r²SCAN run on Ni2MnGe in Cmcm finished: electrons per atom (filled shells, Ge 4p) = 3.2, band centre from the Fermi level (filled shells, Ge 4p) = -4.48 eV
r²SCAN run on Sr3PtGa2 in Pnma finished: electrons per atom (filled shells, Pt 5d) = 9.2, band centre from the Fermi level (filled shells, Pt 5d) = -3.29 eV, electrons per atom (filled shells, Ga 4s) = 1.6, band centre from the Fermi level (filled shells, Ga 4s) = -5.99 eV, electrons per atom (filled shells, Ga 4p) = 2.9, band centre from the Fermi level (filled shells, Ga 4p) = -1.52 eV
r²SCAN run on Mn2MoAl in P4/mmm finished: electrons per atom (filled shells, Mn 3d) = 5.7, band centre from the Fermi level (filled shells, Mn 3d) = -2.86 eV, electrons per atom (filled shells, Mo 4d) = 5.4, band centre from the Fermi level (filled shells, Mo 4d) = -2.61 eV, electrons per atom (filled shells, Al 3p) = 2.6, band centre from the Fermi level (filled shells, Al 3p) = -3.45 eV
r2SCAN+rVV10 run on Ca8Bi5Te in I-4 finished: electrons per atom (filled shells, Bi 6s) = 1.8, band centre from the Fermi level (filled shells, Bi 6s) = -9.94 eV, electrons per atom (filled shells, Bi 6p) = 4.8, band centre from the Fermi level (filled shells, Bi 6p) = -1.32 eV, electrons per atom (filled shells, Te 5s) = 1.9, band centre from the Fermi level (filled shells, Te 5s) = -11.19 eV
r²SCAN run on LaC2AtO6 in C2/c finished: electrons per atom (filled shells, La 5d) = 1.0, band centre from the valence band top (filled shells, La 5d) = -4.64 eV, electrons per atom (filled shells, La 4f) = 0.2, band centre from the valence band top (filled shells, La 4f) = -3.23 eV, electrons per atom (filled shells, C 2p) = 1.4, band centre from the valence band top (filled shells, C 2p) = -6.62 eV
r²SCAN run on Zr3Pd4Bi4 in I-42m finished: electrons per atom (filled shells, Bi 6p) = 3.6, band centre from the valence band top (filled shells, Bi 6p) = -2.76 eV
r²SCAN run on AgAu3 in P63/mmc finished: electrons per atom (filled shells, Ag 4d) = 9.9, band centre from the Fermi level (filled shells, Ag 4d) = -4.53 eV, electrons per atom (filled shells, Au 5d) = 9.8, band centre from the Fermi level (filled shells, Au 5d) = -4.28 eV
r2SCAN+U run on MnInMoF6 in P-31c finished: electrons per atom (filled shells, Mn 3d) = 5.1, band centre from the valence band top (filled shells, Mn 3d) = -2.40 eV, electrons per atom (filled shells, In 5s) = 1.9, band centre from the valence band top (filled shells, In 5s) = -1.35 eV, electrons per atom (filled shells, In 5p) = 0.3, band centre from the valence band top (filled shells, In 5p) = -4.96 eV